Calculated properties

Calculations on In8P6AsSb (Cm) with MACE-MPA-0 (machine-learned potential) yield a volume of 28 Å³/atom.